monoclinic Pt₆Ni₅Al [C2/m, monoclinic], (100) facet, 6.5 Å thin film
functional: PBEsol+SOC
work function φ: 5.4 eV

cubic SrCaAuAg [F4̄3m, cubic], (110) facet, 10.5 Å thin film
functional: r2SCAN
work function φ: 2.5 eV

tetragonal BaMgAu₂Zn [I4̄m2, tetragonal], (100) facet, 4.3 Å thin film
functional: r2SCAN+SOC
work function φ: 2.8 eV

tetragonal Au₅Zn₄Ge [P4/mmm, tetragonal], (110) facet, 9.1 Å thin film
functional: PBEsol
work function φ: 4.8 eV

tetragonal Ta₈Sn [I4/mmm, tetragonal], (110) facet, 13.9 Å thin film
functional: PBEsol
work function φ: 4.9 eV

Ti2NbCo3 [Imma], (001) surface, 5.9 Å film
functional: r2SCAN
work function φ: 4.1 eV

AuAgCuIn [P3m1], (11-20) surface, 4.5 Å film
functional: PBEsol
work function φ: 4.7 eV

tetragonal Co₄Cu [I4/m, tetragonal], (110) facet, 11.7 Å thin film
functional: HSE06
work function φ: 4.1 eV

orthorhombic La₇Bi₃N₂ [Cmmm, orthorhombic], (100) facet, 7.7 Å thin film
functional: r2SCAN+D4+SOC
work function φ: 2.6 eV

monoclinic VInF₃ [C2/m, monoclinic], (110) facet, 11.1 Å thin film
functional: r2SCAN
work function φ: 4.0 eV

tetragonal SrRuPF [P4/nmm, tetragonal], (100) facet, 8.0 Å thin film
functional: r2SCAN
work function φ: 3.5 eV

monoclinic PdNi [C2/m, monoclinic], (001) facet, 8.6 Å thin film
functional: PBEsol
work function φ: 5.0 eV